compound  theory  d_min(Al_ads-Al_surf) [Å]  d_Al–N of the adsorbed species [Å]  d_C–N of the adsorbed species [Å]
Al(N(CH3)3) adsorbed on Al-terminated Ni2Al3(10-11)  rev-vdW-DF2  2.60  2.10  1.48